* ZrNb3C4 [Cmmm], neutral vacancy on the C sublattice (V_C), C-rich: r2SCAN energy of formation 0.2 eV